Q: What does B3LYP-D4/C-PCM give for the first transition state in the aqueous cleavage of the Si-C bond of SiF-CH2 at a corner of the cage Si4(CH2)6, whose other corners bear H (a cluster model of SiC) by OH⁻ (3 further explicit waters, etchant at 1 mol/L, associative path; at this point: Si-O forms)?
A: The Si-C distance (bond to the leaving group) is 1.881 Å, the magnitude of the imaginary frequency is 158 cm-1, the Si-O distance (forming bond) is 2.300 Å and the angle between the forming bond and the bond to the leaving group is 83 degrees.

Task: estimate the ωB97X-D3(BJ) result for gaseous SiMe2(NCO) (name: (isocyanato)dimethylsilicon).
Answer: Si-C distance (center to ligand) 1.872 Å, Si-N distance 1.732 Å, C-Si-C angle 112 degrees and C-Si-N angle 108 degrees

Task: estimate the ωB97X-D3(BJ) result for the gas-phase conversion of SiH(CH3)3 to SiH(CH3)2(OCHO) via protonolysis by HCOOH with release of CH4.
Answer: Si-C distance (reacting bond in the first reactant) 1.87 Å, Si-C Mayer bond order (reacting bond in the first reactant) 1.11, Hirshfeld charge on the Si in the first reactant 0.36 e, H-O distance (reacting bond in the second reactant) 0.97 Å and H-O Mayer bond order (reacting bond in the second reactant) 0.95

Q: What does ωB97X-D3(BJ) give for the reactant complex of the gas-phase reaction RuCp2 + Si(OH)3(Si(OH)3) → Ru(Si(OH)3)Cp + Si(OH)3(cyclo[CHCHCHCHCH]) (singlet; second reactant: a molecular model of an oxygen vacancy, which is an Si-Si bond; surface modeled: silica)?
A: The Si-C distance (bond that the reaction forms) is 3.72 Å and the Si-C Mayer bond order (bond that the reaction forms) is 0.00.

Q: What does B3LYP-D4/C-PCM give for the first intermediate in the aqueous cleavage of the Si-C bond of SiF3-CH3 (a cluster model of a low-k organosilicate) by F⁻ (4 further explicit waters, etchant at 1 mol/L, associative path; at this point: adduct)?
A: The Si-C distance (bond to the leaving group) is 1.860 Å.

Q: What does ωB97X-D3(BJ) give for the SiCl(CH3)3 + AlCl3 → SiCl2(CH3)2 + Al(CH3)Cl2 TS (ligand exchange, gas phase) (on the singlet potential energy surface)?
A: The Si-C distance (breaking bond) is 2.58 Å, the Si-C Mayer bond order (breaking bond) is 0.34, the Al-Cl distance (breaking bond) is 2.23 Å, the Al-Cl Mayer bond order (breaking bond) is 0.72, the Si-Cl distance (forming bond) is 2.42 Å and the Si-Cl Mayer bond order (forming bond) is 0.55.

Q: What does PBE0-D3(BJ) give for gaseous Si(iBu)Cl3?
A: The Si-C distance (centre to ligand) is 1.853 Å, the Si-Cl distance (centre to ligand) is 2.043 Å, the intrinsic atomic orbital charge on the central Si is 1.14 e and the Bader charge on the central Si is 2.89 e.

Q: What does B3LYP-D4/C-PCM give for the intermediate in the aqueous cleavage of the Si-C bond of Si(OH)3-CH2SiH3 (a cluster model of SiC or SiCO) by acid hydrolysis with H3O⁺ (no further explicit waters, etchant at 1 mol/L, direct path with no adduct; at this point: with the bond whole)?
A: The Si-C distance (bond to the leaving group) is 2.049 Å.

Task: estimate the ωB97X-D3(BJ) result for gaseous Si(CH2tBu)F3 (name: trifluoro(neopentyl)silane).
Answer: Si-C distance (center to ligand) 1.839 Å, Si-F distance (center to ligand) 1.587 Å, smallest C-Si-F angle 110 degrees, largest C-Si-F angle 114 degrees, smallest F-Si-F angle 106 degrees and largest F-Si-F angle 107 degrees

Q: What does ωB97X-D3(BJ) give for the transition state of the gas-phase silylation Pt(CH2CHCH2)2 + Si2H6 → Pt(CH2CHCH2)(SiH3) + SiH3CH2CHCH2 (singlet path, step 2 of 2)?
A: The Si-C distance (bond that the reaction forms) is 2.18 Å and the Si-C Mayer bond order (bond that the reaction forms) is 0.74.

Q: What does B3LYP-D4/C-PCM give for the first transition state in the aqueous cleavage of the Si-C bond of SiF3-CH3 (a cluster model of a low-k organosilicate) by HF2⁻ (2 further explicit waters, etchant at 1 mol/L, associative path; at this point: Si-F forms and H transfer)?
A: The Si-C distance (bond to the leaving group) is 1.822 Å, the magnitude of the imaginary frequency is 68 cm-1, the Si-F distance (forming bond) is 2.765 Å and the angle between the forming bond and the bond to the leaving group is 80 degrees.

Q: What does B3LYP-D4/C-PCM give for the second transition state in the aqueous cleavage of the Si-C bond of Si(OH)3-C(SiH3)3 (a cluster model of SiC or SiCO) by HF2⁻ (3 further explicit waters, etchant at 1 mol/L, associative path; at this point: Si-C breaks)?
A: The Si-C distance (bond to the leaving group) is 3.027 Å and the magnitude of the imaginary frequency is 62 cm-1.